Calculated properties

At the r2SCAN level, ZnNb4Ge (space group P4/mcc) shows a Nb 4d contribution to N(E_F) in states per eV per Nb atom of 0.75, a Zn 3d contribution to N(E_F) in states per eV per Zn atom of 0.023, a Ge 4s contribution to N(E_F) in states per eV per Ge atom of 0.013 and a Ge 4p contribution to N(E_F) in states per eV per Ge atom of 0.093. According to r2SCAN, GaRh3La3 (space group Cmcm) has a V/N of 23 Å^3/atom. At the r2SCAN level, Cu5Ni2La4 (space group P2/m) shows a plasma frequency of 3.28 eV, a root-mean-square Fermi velocity of 3.59 ×10⁵ m/s, a ρλ of 17.4 ×10⁻¹⁶ Ω m², a smallest intraband plasma frequency of 2.98 eV, a maximum plasma energy ħω_p of 3.47 eV and a resistivity scaling figure of merit ρλ for the best axis of 15.9 ×10⁻¹⁶ Ω m². At the r2SCAN level, GaPd4MgSc2 (space group P4/mmm) shows a plasma frequency of 5.70 eV, a root-mean-square Fermi velocity of 6.31 ×10⁵ m/s, a ρλ of 9.90 ×10⁻¹⁶ Ω m², a smallest intraband plasma frequency of 5.61 eV, a maximum plasma energy ħω_p of 5.74 eV and a resistivity scaling figure of merit ρλ for the best axis of 9.86 ×10⁻¹⁶ Ω m². At the r2SCAN level, RhVP (space group Pnma) shows a mean Bader atomic volume of vanadium of 10.1 Å3, a mean Bader atomic volume of rhodium of 15.3 Å3 and a mean Bader atomic volume of phosphorus of 14.5 Å3. According to r2SCAN, Ga2Ag4Mg (space group Fddd) has a reflectance at 450 nm of 73 %, a reflectance at 550 nm of 75 %, a reflectance at 633 nm of 73 % and a reflectance at 650 nm of 73 %. According to r2SCAN, CeS2H2Br (space group P2_1/m) has a V_zz at the Br nucleus of -6.85 ×10²¹ V/m², an EFG asymmetry parameter η at the Br site of 0.82, a magnitude of e²qQ/h at the Br site of 51.1 MHz and a highest zero-field quadrupole resonance frequency of the Br nuclei of 28.3 MHz. According to r2SCAN+rVV10, ThRaSb2 (space group R-3m) has a V/N of 39 Å^3/atom. At the r2SCAN level, Pt4Rh4Nb (space group I4/mmm) shows a stiffness coefficient c11 of 446 GPa, a stiffness coefficient c12 of 154 GPa, a stiffness coefficient c13 of 206 GPa, a stiffness coefficient c33 of 403 GPa, a stiffness coefficient c44 of 159 GPa and a stiffness coefficient c66 of 102 GPa. According to r2SCAN, RuErSi (space group Pnma) has a ρλ figure of merit along the worst transport axis of 29.3 ×10⁻¹⁶ Ω m². At the r2SCAN+rVV10 level, CeCaI6 (space group C2/c) shows a mean Bader atomic volume of calcium of 14.4 Å3, a mean Bader atomic volume of cerium of 20.3 Å3 and a mean Bader atomic volume of iodine of 51.5 Å3. According to r2SCAN, Na2CeAu2Se4 (space group C2/m) has a minimum Au–Se interatomic distance of 2.53 Å, a minimum Ce–Se interatomic distance of 2.90 Å and a minimum Na–Au interatomic distance of 3.05 Å. According to r2SCAN+rVV10, Ba2MgTe3 (space group Pnma) has an electron effective mass m_e* along the b direction of 0.29 m_0, an electron effective mass along a of 0.46 m_0 and a conduction-band effective mass along c of 0.67 m_0. At the r2SCAN level, Sn2PtRhMg4 (space group P-6m2) shows a DOS at the Fermi level (SOC included) of 0.17 per eV per atom. According to r2SCAN with spin–orbit coupling, K4GeO3N2H4 (space group P2_1/c) has a spin-splitting energy ΔE (VB) of 0.00 meV, a linear-in-k valence-band spin-splitting parameter of 0.00 eV Å, a spin-splitting energy ΔE (CB) of 0.00 meV and a k-linear conduction-band spin-splitting coefficient of 0.00 eV Å. At the r2SCAN level, Sc4BaO6 (space group Cmcm) shows a L* of 44, a CIE 1976 a* coordinate of 18, a colour coordinate b* of 32 and a CIELAB chroma of 36. According to r2SCAN+U+rVV10, CoTlCl4 (space group P-1) has a VB1–VB2 splitting in the spin channel of the VBM of 0.00 eV. According to r2SCAN+U+rVV10, Ag3MnBr6Cl2 (space group C2/m) has a V/N of 26 Å^3/atom. At the HSE06 level, EuSeO3Cl (space group Pnma) shows a calculated band gap E_g of 2.7 eV. At the r2SCAN level, TcPaPO (space group P4/nmm) shows a net magnetic moment μ of 0.2 Bohr magnetons per atom. According to r2SCAN, PdCo2Zr3 (space group P4/mmm) has a V_zz at the Co nucleus of -0.77 ×10²¹ V/m², an EFG asymmetry parameter η at the Co site of 0.00, a magnitude of e²qQ/h at the Co site of 7.84 MHz, a highest zero-field quadrupole resonance frequency of the Co nuclei of 1.68 MHz, a V_zz at the Pd nucleus of -3.30 ×10²¹ V/m² and an EFG asymmetry parameter η at the Pd site of 0.00. At the r2SCAN level, Zr2W2C3 (space group C2/m) shows a stiffness coefficient c11 of 354 GPa, a stiffness coefficient c12 of 140 GPa, a stiffness coefficient c13 of 207 GPa, a stiffness coefficient c22 of 417 GPa, a stiffness coefficient c23 of 107 GPa and a stiffness coefficient c33 of 486 GPa. At the r2SCAN+U level, NiNaAsO4 (space group R-3) shows a Pugh's ductility index (B/G) of 2.09, a longitudinal speed of sound of 5.76 km s⁻¹, a shear-wave speed c_s of 3.11 km s⁻¹, a Debye-averaged speed of sound of 3.47 km s⁻¹, a θ_Debye of 436 K and a minimal lattice thermal conductivity (k_min) of 1.2 W m⁻¹ K⁻¹. According to HSE06, Ru3Bi3O11 (space group Pn-3) has an electron effective mass of 15.00 m_0. According to r2SCAN, AcMgPuO6 (space group P312) has an energy above the hull (EAH) of 4 meV per atom, an atomization energy per atom of 5.78 eV atom⁻¹, a volumetric mass density of 7.26 g/cm3 and a SOC-corrected formation energy of -3.014 eV atom⁻¹. According to r2SCAN+rVV10, Sr2CaTe3 (space group P-3m1) has a minimum Ca–Te interatomic distance of 3.21 Å and a minimum Sr–Te interatomic distance of 3.31 Å. At the r2SCAN level, PtLaBa2 (space group P4/nmm) shows a plasma frequency of 1.61 eV, a root-mean-square Fermi velocity of 2.91 ×10⁵ m/s, a ρλ of 61.4 ×10⁻¹⁶ Ω m², a smallest intraband plasma frequency of 0.56 eV, a maximum plasma energy ħω_p of 1.93 eV and a resistivity scaling figure of merit ρλ for the best axis of 43.6 ×10⁻¹⁶ Ω m². At the r2SCAN level, SnIrCoZr (space group F-43m) shows a spontaneous magnetization of 0.35 T and a DOS spin polarization at E_F of 100 %. According to r2SCAN+U+rVV10, Fe3K6Br14 (space group P1) has a net magnetic moment μ of 0.3 Bohr magnetons per atom. At the r2SCAN level, WPr2C2 (space group P4_2/mnm) shows a ⟨q_Bader⟩(Pr) of 1.30 e, a ⟨q_Bader⟩(W) of 0.90 e and a ⟨q_Bader⟩(C) of -1.75 e. According to r2SCAN+rVV10, NiFe2Te2 (space group Ibam) has a calculated band gap including spin-orbit coupling of 0.00 eV. At the r2SCAN level, IrNb5Ta6 (space group Immm) shows a K_0 of 206 GPa.